DFT results

## initially clean rutile SnO₂(110) with 4.7 adsorbed HF molecules per nm², 1.29 nm² slab cell
r²SCAN+rVV10 results
remark: from a provisional projection; sensitive to the slab's thickness
initial-state average ICOHP of the back bonds to Sn left unbroken, for surface O that gains 1 added H neighbors: -6.07 eV
post-modification mean ICOHP of surviving back bonds to Sn at surface O bonded to 1 added H: -4.26 eV